Crystal, System, Functional, Result
gaseous SiMe3(OiPr), name: isopropoxytrimethylsilane, ωB97M-V//ωB97X-D3(BJ), O 2p character of the orbital vacated on vertical ionization 50 %; C 2p character of the orbital vacated on vertical ionization 38 %; root-mean-square radius of the orbital emptied on vertical ionisation 1.9 Å
gaseous HfO2, name: hafnium dioxide, ωB97M-V//ωB97X-D3(BJ), O 2p character of the orbital vacated on vertical ionization 97 %; root-mean-square radius of the orbital emptied on vertical ionisation 1.7 Å
gaseous LaOF, name: fluorooxolanthanum, ωB97M-V//ωB97X-D3(BJ), O 2p character of the orbital vacated on vertical ionization 75 %; La 5d character of the orbital vacated on vertical ionization 8 %; La 5p character of the orbital vacated on vertical ionization 4 %; ionized-orbital character not attributable to occupied free-atom shells (vertical ionization) 8 %; root-mean-square radius of the orbital emptied on vertical ionisation 1.4 Å
gaseous InF2(OH), name: difluoro(hydroxo)indium, ωB97M-V//ωB97X-D3(BJ), O 2p character of the orbital vacated on vertical ionization 94 %; root-mean-square radius of the orbital emptied on vertical ionisation 1.0 Å
gaseous GaCl2(OCH2CF3), "name: dichloro(2,2,2-trifluoroethoxo)gallium", ωB97M-V//ωB97X-D3(BJ), O 2p character of the orbital vacated on vertical ionization 73 %; H 1s character of the orbital vacated on vertical ionization 8 %; Cl 3p character of the orbital vacated on vertical ionization 7 %; C 2p character of the orbital vacated on vertical ionization 6 %; root-mean-square radius of the orbital emptied on vertical ionisation 1.5 Å
gaseous ZrO(OH)2, name: dihydroxooxozirconium, ωB97M-V//ωB97X-D3(BJ), O 2p character of the orbital vacated on vertical ionization 83 %; Zr 4d character of the orbital vacated on vertical ionization 8 %; root-mean-square radius of the orbital emptied on vertical ionisation 1.4 Å
gaseous Zr(OMe)4(CO), name: carbonyltetramethoxozirconium, ωB97M-V//ωB97X-D3(BJ), O 2p character of the orbital vacated on vertical ionization 79 %; H 1s character of the orbital vacated on vertical ionization 14 %; C 2p character of the orbital vacated on vertical ionization 6 %; root-mean-square radius of the orbital emptied on vertical ionisation 2.3 Å
gaseous SO2(OH), name: hydroxodioxosulfur, ωB97M-V//ωB97X-D3(BJ), O 2p character of the orbital vacated on vertical ionization 57 %; S 3p character of the orbital vacated on vertical ionization 19 %; S 3s character of the orbital vacated on vertical ionization 16 %; ionized-orbital character not attributable to occupied free-atom shells (vertical ionization) 8 %; root-mean-square radius of the orbital emptied on vertical ionisation 1.5 Å
gaseous PGMEA, name: 1-methoxy-2-propyl acetate, ωB97M-V//ωB97X-D3(BJ), O 2p character of the orbital vacated on vertical ionization 68 %; H 1s character of the orbital vacated on vertical ionization 22 %; C 2p character of the orbital vacated on vertical ionization 8 %; root-mean-square radius of the orbital emptied on vertical ionisation 1.5 Å
gaseous GaOCl, name: chlorooxogallium, ωB97M-V//ωB97X-D3(BJ), O 2p character of the orbital vacated on vertical ionization 87 %; Ga 4p character of the orbital vacated on vertical ionization 8 %; root-mean-square radius of the orbital emptied on vertical ionisation 1.1 Å
gaseous Ge(OH)(OiPr), name: hydroxo(isopropoxo)germanium, ωB97M-V//ωB97X-D3(BJ), O 2p character of the orbital vacated on vertical ionization 44 %; Ge 4s character of the orbital vacated on vertical ionization 23 %; Ge 4p character of the orbital vacated on vertical ionization 19 %; H 1s character of the orbital vacated on vertical ionization 8 %; root-mean-square radius of the orbital emptied on vertical ionisation 1.8 Å
gaseous SiF4(thf), name: tetrafluoro(tetrahydrofuran)silicon, ωB97M-V//ωB97X-D3(BJ), O 2p character of the orbital vacated on vertical ionization 63 %; H 1s character of the orbital vacated on vertical ionization 19 %; C 2p character of the orbital vacated on vertical ionization 13 %; root-mean-square radius of the orbital emptied on vertical ionisation 1.5 Å
gaseous InMe2(OtBu), name: (tert-butoxo)dimethylindium, ωB97M-V//ωB97X-D3(BJ), O 2p character of the orbital vacated on vertical ionization 72 %; C 2p character of the orbital vacated on vertical ionization 17 %; root-mean-square radius of the orbital emptied on vertical ionisation 1.4 Å